First-principles data

rhombohedral BiTaNa2O6 in No. 146, biaxial ε∥ = -0.8%, (0001) plane by DFT (PBEsol) (remark: without LO-TO splitting) => highest-frequency Γ mode without LO–TO splitting 808 cm^-1
cubic In4AsP3 in No. 221, under uniaxial strain of -1% in the [110] direction by DFT (PBEsol) (remark: without LO-TO splitting) => highest-frequency Γ mode without LO–TO splitting 245 cm^-1
cubic BiIrTi in No. 216 by DFT (PBEsol) (remark: without LO-TO splitting) => highest-frequency Γ mode without LO–TO splitting 202 cm^-1
Zr2GaSb3 in P-4m2 by DFT (PBEsol) (remark: without LO-TO splitting) => highest-frequency Γ mode without LO–TO splitting 206 cm^-1
tetragonal Ta2ZrHfGe2 in No. 107, uniaxial ε_[110] = +1%, ε⊥ = 0 by DFT (r2SCAN) (remark: without LO-TO splitting) => highest-frequency Γ mode without LO–TO splitting 240 cm^-1
W2MoS4Se2 in P-6m2 by r2SCAN+D3(BJ) (remark: without LO-TO splitting) => highest-frequency Γ mode without LO–TO splitting 436 cm^-1
InSnSb in P3m1, +1.5% uniaxial strain along [0001] by DFT (PBEsol) (remark: without LO-TO splitting) => highest-frequency Γ mode without LO–TO splitting 123 cm^-1
tetragonal AlGaP2 in No. 122 by DFT (r2SCAN) (remark: without LO-TO splitting) => highest-frequency Γ mode without LO–TO splitting 445 cm^-1